Calculated properties

When CaMgZnGa2 (space group I-4m2) is calculated with r2SCAN, the states at the Fermi level per eV per atom of its element (Ca 3d) is 0.40, the states at the Fermi level per eV per atom of its element (Zn 3d) is 0.015, the states at the Fermi level per eV per atom of its element (Ga 4s) is 0.032 and the states at the Fermi level per eV per atom of its element (Ga 4p) is 0.72. We ran r2SCAN on Ba6H8S (space group R-3) and found that its states at the Fermi level per eV per atom of its element (Ba 5d) is 0.24, its states at the Fermi level per eV per atom of its element (H 1s) is 0.003 and its states at the Fermi level per eV per atom of its element (S 3p) is 0.013. When MnFe2Co3 (space group P4/mmm) is calculated with r2SCAN, the states at the Fermi level per eV per atom of its element (Mn 3d) is 0.17, the states at the Fermi level per eV per atom of its element (Fe 3d) is 0.050 and the states at the Fermi level per eV per atom of its element (Co 3d) is 0.088. We ran r2SCAN on La3Pd4Ge2 (space group C2/m) and found that its states at the Fermi level per eV per atom of its element (La 5d) is 0.59, its states at the Fermi level per eV per atom of its element (La 4f) is 0.10, its states at the Fermi level per eV per atom of its element (Pd 4d) is 0.29, its states at the Fermi level per eV per atom of its element (Ge 4s) is 0.040 and its states at the Fermi level per eV per atom of its element (Ge 4p) is 1.02. When LaZn2Al5 (space group Immm) is calculated with r2SCAN, the states at the Fermi level per eV per atom of its element (La 5d) is 0.87, the states at the Fermi level per eV per atom of its element (La 4f) is 0.21, the states at the Fermi level per eV per atom of its element (Zn 3d) is 0.023 and the states at the Fermi level per eV per atom of its element (Al 3p) is 0.25. We ran r2SCAN on Y5GeSe4 (space group I4/m) and found that its states at the Fermi level per eV per atom of its element (Y 4d) is 0.65, its states at the Fermi level per eV per atom of its element (Ge 4s) is 0.005, its states at the Fermi level per eV per atom of its element (Ge 4p) is 0.13 and its states at the Fermi level per eV per atom of its element (Se 4p) is 0.070. When Sc5Pt4Sn (space group P4/mmm) is calculated with r2SCAN, the states at the Fermi level per eV per atom of its element (Sc 3d) is 0.61, the states at the Fermi level per eV per atom of its element (Pt 5d) is 0.22, the states at the Fermi level per eV per atom of its element (Sn 5s) is 0.071 and the states at the Fermi level per eV per atom of its element (Sn 5p) is 0.22. When DyAu2Si2 (space group I4/mmm) is calculated with r2SCAN, the states at the Fermi level per eV per atom of its element (Dy 5d) is 0.37, the states at the Fermi level per eV per atom of its element (Au 5d) is 0.074 and the states at the Fermi level per eV per atom of its element (Si 3p) is 0.21. When Zr5Ga2Se2 (space group Cmce) is calculated with r2SCAN, the states at the Fermi level per eV per atom of its element (Zr 4d) is 0.55, the states at the Fermi level per eV per atom of its element (Ga 4s) is 0.005, the states at the Fermi level per eV per atom of its element (Ga 4p) is 0.058 and the states at the Fermi level per eV per atom of its element (Se 4p) is 0.058. When Ta2V3Si (space group P6_3/mmc) is calculated with r2SCAN, the states at the Fermi level per eV per atom of its element (Ta 5d) is 0.67, the states at the Fermi level per eV per atom of its element (V 3d) is 1.02 and the states at the Fermi level per eV per atom of its element (Si 3p) is 0.24. We ran r2SCAN on Sr5In4Al (space group P4/mmm) and found that its states at the Fermi level per eV per atom of its element (Sr 4d) is 0.37, its states at the Fermi level per eV per atom of its element (In 5s) is 0.043, its states at the Fermi level per eV per atom of its element (In 5p) is 0.57 and its states at the Fermi level per eV per atom of its element (Al 3p) is 0.58. We ran r2SCAN on Y4Pd3Ga (space group Pmm2) and found that its states at the Fermi level per eV per atom of its element (Y 4d) is 0.81, its states at the Fermi level per eV per atom of its element (Pd 4d) is 0.094, its states at the Fermi level per eV per atom of its element (Ga 4s) is 0.022 and its states at the Fermi level per eV per atom of its element (Ga 4p) is 0.54. We ran r2SCAN on MgTi2Pd3 (space group P4/mmm) and found that its states at the Fermi level per eV per atom of its element (Ti 3d) is 1.40 and its states at the Fermi level per eV per atom of its element (Pd 4d) is 0.28. When V2SeS3 (space group Pm) is calculated with r²SCAN+rVV10, the states at the Fermi level per eV per atom of its element (V 3d) is 0.48, the states at the Fermi level per eV per atom of its element (Se 4p) is 0.17 and the states at the Fermi level per eV per atom of its element (S 3p) is 0.088. When CrSb2Se4 (space group C2/m) is calculated with r²SCAN+rVV10, the states at the Fermi level per eV per atom of its element (Cr 3d) is 0.50, the states at the Fermi level per eV per atom of its element (Sb 5s) is 0.014, the states at the Fermi level per eV per atom of its element (Sb 5p) is 0.15 and the states at the Fermi level per eV per atom of its element (Se 4p) is 0.098. We ran r2SCAN on Y4MgPdZn2 (space group R-3m) and found that its states at the Fermi level per eV per atom of its element (Y 4d) is 0.87, its states at the Fermi level per eV per atom of its element (Pd 4d) is 0.16 and its states at the Fermi level per eV per atom of its element (Zn 3d) is 0.011. We ran r2SCAN on La3Co2In3 (space group C2/m) and found that its states at the Fermi level per eV per atom of its element (La 5d) is 0.46, its states at the Fermi level per eV per atom of its element (La 4f) is 0.062, its states at the Fermi level per eV per atom of its element (Co 3d) is 0.61, its states at the Fermi level per eV per atom of its element (In 5s) is 0.026 and its states at the Fermi level per eV per atom of its element (In 5p) is 0.30. When CaNiCu2 (space group R-3m) is calculated with r2SCAN, the states at the Fermi level per eV per atom of its element (Ca 3d) is 0.25, the states at the Fermi level per eV per atom of its element (Ni 3d) is 0.52 and the states at the Fermi level per eV per atom of its element (Cu 3d) is 0.11. When MgZrHg2 (space group P4/mmm) is calculated with r2SCAN, the states at the Fermi level per eV per atom of its element (Zr 4d) is 1.36 and the states at the Fermi level per eV per atom of its element (Hg 5d) is 0.025. When Ca2PtAg (space group Fm-3m) is calculated with r2SCAN, the states at the Fermi level per eV per atom of its element (Ca 3d) is 0.57, the states at the Fermi level per eV per atom of its element (Pt 5d) is 0.12 and the states at the Fermi level per eV per atom of its element (Ag 4d) is 0.020. We ran r2SCAN on HfRhAl (space group Pnma) and found that its states at the Fermi level per eV per atom of its element (Hf 5d) is 0.52, its states at the Fermi level per eV per atom of its element (Rh 4d) is 0.27 and its states at the Fermi level per eV per atom of its element (Al 3p) is 0.21. When La2Ir4GaSn3 (space group P-4m2) is calculated with r2SCAN, the states at the Fermi level per eV per atom of its element (La 5d) is 0.83, the states at the Fermi level per eV per atom of its element (La 4f) is 0.11, the states at the Fermi level per eV per atom of its element (Ir 5d) is 0.52, the states at the Fermi level per eV per atom of its element (Ga 4s) is 0.045, the states at the Fermi level per eV per atom of its element (Ga 4p) is 0.63 and the states at the Fermi level per eV per atom of its element (Sn 5s) is 0.044. When ZrTaS4 (space group C2/m) is calculated with r²SCAN+rVV10, the states at the Fermi level per eV per atom of its element (Zr 4d) is 0.52, the states at the Fermi level per eV per atom of its element (Ta 5d) is 0.94 and the states at the Fermi level per eV per atom of its element (S 3p) is 0.13. We ran r2SCAN on Mg3CrRh4 (space group P4/mmm) and found that its states at the Fermi level per eV per atom of its element (Cr 3d) is 0.77 and its states at the Fermi level per eV per atom of its element (Rh 4d) is 0.53.